* Ta(CH₃OH)(CH₃O)(NH₂) on N-terminated ε-TaN(10-11): rev-vdW-DF2 shortest Ta-N distance (adsorbate Ta, surface N) 2.00 Å, minimum Ta-Ta bond length between adsorbate and surface 2.85 Å, shortest N-Ta distance (adsorbate N, surface Ta) 2.17 Å, longest Ta–O bond in the adsorbed species 2.27 Å, longest C–O bond in the adsorbed species 1.45 Å, internal Ta-N bond length of the adsorbate 2.18 Å